First-principles data

PET-OMat-S (machine-learned potential) gives In2AlGa3N2As4 (P1) a formation energy per atom of -0.2 eV/atom.

PBEsol gives TaAlCo₂Cu₂ (Imm2) a formation energy per atom of -0.1 eV/atom.

HSE06 gives Pd₆Ge₂As (P-62m) (remark: doubtful: it includes the strain energy of another functional's geometry) a formation energy per atom of -0.7 eV/atom.

r²SCAN+rVV10 predicts that PbO₂ (C2/m) has a formation energy per atom of -1.0 eV/atom. As measured, PbO2 (plattnerite, P42/mnm) has a formation enthalpy of -277.4 kJ/mol (298.15 K).

HSE06+D3(BJ) predicts that HfZr₂TiTe₈ (P2/m) (remark: doubtful: it includes the strain energy of another functional's geometry) has a formation energy per atom of -0.9 eV/atom.

PBEsol gives Am4AsP3 (Pm-3m) a formation energy per atom of -1.2 eV/atom.

HSE06 gives Sc₄SiPS₂ (I-4m2) (remark: doubtful: it includes the strain energy of another functional's geometry) a formation energy per atom of -1.7 eV/atom.

rVV10 gives Pd₂Ge₃ (Pnma) (remark: doubtful: it includes the strain energy of another functional's geometry) a formation energy per atom of -0.2 eV/atom.

SCAN+rVV10 predicts that RuCoCu₂Al₆ (P3m1) (remark: doubtful: it includes the strain energy of another functional's geometry) has a formation energy per atom of -0.5 eV/atom.

PBEsol predicts that Ti₆C₃N₂ (C2/m) has a formation energy per atom of -1.3 eV/atom.

r2SCAN predicts that YSc₄AlN₆ (C2/m) has a formation energy per atom of -1.9 eV/atom.

SevenNet-0 (machine-learned potential) gives RbKC2O2 (Cmcm) a formation energy per atom of -1.0 eV/atom.

r2SCAN predicts that Si₂CSn (Ama2) has a formation energy per atom of 0.5 eV/atom.

HSE06 predicts that Zr2FeSi2 (P4/mbm) (remark: doubtful: it includes the strain energy of another functional's geometry) has a formation energy per atom of -0.5 eV/atom.

N12 gives BaNi₂Si (R-3m) (remark: doubtful: it includes the strain energy of another functional's geometry) a formation energy per atom of -0.5 eV/atom.

r2SCAN gives Ba₆ZrO₈ (Fm-3m) (remark: doubtful: two programs disagree under PBEsol) a formation energy per atom of -3.0 eV/atom.

optPBE-vdW gives SrMg₂Ti₂O₇ (Cm) (remark: doubtful: it includes the strain energy of another functional's geometry) a formation energy per atom of -3.1 eV/atom.

SOGGA gives Sr2La2O5 (Cmce) (remark: doubtful: it includes the strain energy of another functional's geometry) a formation energy per atom of -3.1 eV/atom.

PBEsol predicts that Ca₃Bi₃As₂PSe₂S (P1) has a formation energy per atom of -0.9 eV/atom.

PBEsol predicts that IrCo₂ (P-6m2) (remark: not the ground state) has a formation energy per atom of 0.1 eV/atom.

r2SCAN predicts that InSbNb₂O₈ (C2) has a formation energy per atom of -2.4 eV/atom.

HSE06 predicts that Cs₃Bi₂Cl₉ (P321) (remark: doubtful: it includes the strain energy of another functional's geometry) has a formation energy per atom of -1.6 eV/atom.

r²SCAN+D3(BJ)-ATM predicts that carlfriesite (CaTe₃O₈) has a formation energy per atom of -1.6 eV/atom.

PBEsol gives HfTi₂Ru₂NiGa₂Al (Amm2) a formation energy per atom of -0.6 eV/atom.